1. aqueous [Fe(C2H8N2)2(H2O)2]³⁺, octahedral, doublet, ligand bound by 4 amine N; ligand, in any protonation state: ethylenediamine: B3LYP-D4/C-PCM with no outer waters shortest bond length from Fe to the ligand's amine N 1.974 Å, longest bond length from Fe to the ligand's amine N 2.005 Å, shortest bond length from Fe to water 1.970 Å, longest bond length from Fe to water 2.002 Å